DFT results

Crystal, Symmetry, Case, Theory, Result
(010)-oriented GeO2 surface, #33, 14.3 Å thick layer, HSE06, mean NN distance 1.719 angstrom; slab thickness between the outermost nuclei 13.61 angstrom; shortest interatomic distance d_min 1.619 angstrom
(11-20)-oriented FeCo2Ni surface, #160, 3.7 Å thick layer, PBEsol, mean NN distance 2.319 angstrom; slab thickness between the outermost nuclei 2.360 angstrom; shortest interatomic distance d_min 2.223 angstrom
(11-20)-oriented SrMgZn2Ge2 surface, #164, 8.6 Å thick layer, r²SCAN, mean NN distance 2.666 angstrom; slab thickness between the outermost nuclei 6.671 angstrom; shortest interatomic distance d_min 2.497 angstrom
(100)-oriented SrAl2Te4 surface, #97, 4.1 Å thick layer, HSE06, mean NN distance 2.745 angstrom; slab thickness between the outermost nuclei 2.716 angstrom; shortest interatomic distance d_min 2.630 angstrom
(110)-oriented Hf2ZnSi surface, #11, 8.9 Å thick layer, r²SCAN, mean NN distance 2.569 angstrom; slab thickness between the outermost nuclei 8.227 angstrom; shortest interatomic distance d_min 2.369 angstrom
(110)-oriented NbRuRhAl surface, #99, 4.2 Å thick layer, r²SCAN, mean NN distance 2.548 angstrom; slab thickness between the outermost nuclei 2.267 angstrom; shortest interatomic distance d_min 2.530 angstrom
(100)-oriented ScNi2B2C surface, #139, 8.4 Å thick layer, r²SCAN, mean NN distance 1.799 angstrom; slab thickness between the outermost nuclei 6.783 angstrom; shortest interatomic distance d_min 1.440 angstrom
Rb3TaSe2Po2, Fmm2, "(110) surface, 8.5 Å film", HSE06, mean NN distance 2.861 angstrom; slab thickness between the outermost nuclei 7.381 angstrom; shortest interatomic distance d_min 2.352 angstrom
(101)-oriented CuGa2Te4 surface, #121, 10.3 Å thick layer, r²SCAN, mean NN distance 2.559 angstrom; slab thickness between the outermost nuclei 9.412 angstrom; shortest interatomic distance d_min 2.498 angstrom
La2Pd6Al, -, "slab model of the (10-10) surface, approximately 10 Å thick, indexed in the ordered unit cell, with Ce on the outermost La sites", PBEsol, mean NN distance 2.547 angstrom; out-of-plane distance between the outermost atoms 7.979 angstrom; substituent–host NN distance in the slab 2.798 angstrom
Fe5CoNi4, P4/mmm, "(110) surface, 5.2 Å film", r²SCAN, mean NN distance 2.444 angstrom; slab thickness between the outermost nuclei 4.016 angstrom; shortest interatomic distance d_min 2.395 angstrom
CoNi2B, Cmcm, "(110) surface, 12.9 Å film", PBEsol, mean NN distance 1.990 angstrom; slab thickness between the outermost nuclei 12.02 angstrom; shortest interatomic distance d_min 1.896 angstrom
(010)-oriented Ca2Ni surface, #62, 7.9 Å thick layer, r²SCAN, mean NN distance 2.631 angstrom; slab thickness between the outermost nuclei 5.993 angstrom; shortest interatomic distance d_min 2.244 angstrom
(010)-oriented IrPTe surface, #31, 14.7 Å thick layer, r²SCAN, mean NN distance 2.425 angstrom; slab thickness between the outermost nuclei 14.39 angstrom; shortest interatomic distance d_min 2.293 angstrom
(101)-oriented Ca2Mg3La surface, #123, 11.1 Å thick layer, r²SCAN, mean NN distance 3.384 angstrom; slab thickness between the outermost nuclei 9.729 angstrom; shortest interatomic distance d_min 3.306 angstrom
YIr2P2, -, "(100) film, about 8 Å thick (on the ordered crystal's own axes), with Pt for the outermost Ir", PBEsol, mean NN distance 2.469 angstrom; out-of-plane distance between the outermost atoms 6.711 angstrom; substituent–host NN distance in the slab 2.346 angstrom
(100)-oriented Ag3Cu surface, #129, 7.1 Å thick layer, r²SCAN, mean NN distance 2.680 angstrom; slab thickness between the outermost nuclei 5.768 angstrom; shortest interatomic distance d_min 2.409 angstrom
(100)-oriented Mg8In3 surface, #12, 14.4 Å thick layer, r²SCAN, mean NN distance 3.060 angstrom; slab thickness between the outermost nuclei 13.41 angstrom; shortest interatomic distance d_min 2.966 angstrom
(001)-oriented Hf6Fe5Ni surface, #71, 13.2 Å thick layer, PBEsol, mean NN distance 2.613 angstrom; slab thickness between the outermost nuclei 11.08 angstrom; shortest interatomic distance d_min 2.502 angstrom
Pt8Al, -, "slab model of the (100) surface, ≈8-Å-thick layer, film plane {110} in the underlying cubic frame, outermost Pt exchanged for Cu", PBEsol, mean NN distance 2.533 angstrom; out-of-plane distance between the outermost atoms 6.466 angstrom; substituent–host NN distance in the slab 2.504 angstrom
(11-20)-oriented CaScCu2Ga2 surface, #164, 4.3 Å thick layer, r²SCAN, mean NN distance 2.578 angstrom; slab thickness between the outermost nuclei 2.255 angstrom; shortest interatomic distance d_min 2.441 angstrom
(100)-oriented TiCo surface, #62, 13.0 Å thick layer, r²SCAN, mean NN distance 2.376 angstrom; slab thickness between the outermost nuclei 12.05 angstrom; shortest interatomic distance d_min 2.363 angstrom
RbNiInCl6, P312, "(11-20) surface, 12.7 Å film", HSE06, mean NN distance 2.483 angstrom; slab thickness between the outermost nuclei 12.49 angstrom; shortest interatomic distance d_min 2.212 angstrom
CoPt2Ni2Si4, -, "slab model of the (11-20) surface, ~8 Å thick, outermost Co replaced by Mo", PBEsol, mean NN distance 2.291 angstrom; out-of-plane distance between the outermost atoms 6.065 angstrom; substituent–host NN distance in the slab 2.423 angstrom